DFT results

## orthorhombic Mg3 Pd1 Rh2 [Cmmm, No. 65]
r²SCAN results
absorption of a small sphere in water (400 to 700 nm): 22 μm²/μm³
absorption of a small sphere in water (700 to 1350 nm): 6.3 μm²/μm³

## cubic Ga2 Ni1 [Fm-3m, No. 225]
r²SCAN results
absorption of a small sphere in water (400 to 700 nm): 18 μm²/μm³
absorption of a small sphere in water (700 to 1350 nm): 2.7 μm²/μm³

## CaLaMg [P4/nmm]
r²SCAN results
mean interband ε2 from 800 to 2500 nm: 43

## triclinic F6 O2 P1 Sb1 [P-1, No. 2]
r2SCAN+rVV10 results
mean electron mass: 0.99 electron masses

## LaAg3F12 [R-3c]
r²SCAN results
mean electron mass: 28.00 electron masses

## LaScTe2 [R3m]
r2SCAN+rVV10 results
states at the Fermi level: 0.44 per eV per atom

## orthorhombic Au1 Pd1 Sr1 [Imma, No. 74]
r²SCAN results
remark: metallic, and in good metals electrons carry most of the heat
bulk over shear modulus: 2.63
longitudinal sound speed: 3.59 km/s
transverse sound speed: 1.81 km/s
mean sound speed: 2.02 km/s
Debye temperature: 217 K
minimum lattice thermal conductivity: 0.52 W/(m K)

## monoclinic Mg2 O6 V1 W1 [P21/c, No. 14]
r2SCAN+U results
mean Bader basin volume (Mg): 5.0 Å³
mean Bader basin volume (V): 7.9 Å³
mean Bader basin volume (W): 9.5 Å³
mean Bader basin volume (O): 12.5 Å³

## monoclinic Au1 K1 Te3 Zr1 [P21/m, No. 11]
r2SCAN+rVV10 results
mean Bader basin volume (K): 21.4 Å³
mean Bader basin volume (Au): 24.2 Å³
mean Bader basin volume (Zr): 14.8 Å³
mean Bader basin volume (Te): 40.1 Å³

## triclinic Au2 Ba1 F12 [P1, No. 1]
r2SCAN+rVV10 results
calculated least direct gap with spin-orbit coupling: 2.43 eV

## YNb2Co2 [I4/mmm]
r²SCAN results
resistivity times mean free path along worst axis: 12.2 ×10⁻¹⁶ Ω m²

## Th2CuSi3 [P-6m2]
r²SCAN results
mean Bader basin volume (Th): 22.6 Å³
mean Bader basin volume (Cu): 16.7 Å³
mean Bader basin volume (Si): 19.8 Å³